First-principles data

crystal	system	method	remark	mean Ga 2p core-level binding-energy shift over 10 Ga sites (relative to the Ga mean in the defect-free film) [eV]	Ga 2p CLS (min. of 10 Ga sites, site BE minus average Ga BE in the defect-free film) [eV]	Ga 2p chemical shift with respect to the average Ga 2p binding energy in the defect-free film, highest of 10 sites where that atom is gallium [eV]	mean Zn 2p core-level binding-energy shift over 5 Zn sites (relative to the Zn mean in the defect-free film) [eV]	Zn 2p CLS (min. of 5 Zn sites, site BE minus average Zn BE in the defect-free film) [eV]	Zn 2p chemical shift with respect to the average Zn 2p binding energy in the defect-free film, highest of 5 sites where that atom is zinc [eV]
amorphous InGaZnO₄ generated with a cooling rate of 3 K/ps	metal with a share of the trapped electrons at interstitial H (charge -1; with two electrons trapped on metals)	HSE06 ΔSCF on r2SCAN geometries	not checked against measurements; a learned potential made the glass; without the cell's charged background, about 0.2 eV higher per unit of positive charge; some sites may ionize in a larger cell; most sites include a lasting rearrangement of the glass; most sites are probably less stable than at charge +1	-0.48	-1.18	-0.10	-0.06	-0.27	0.07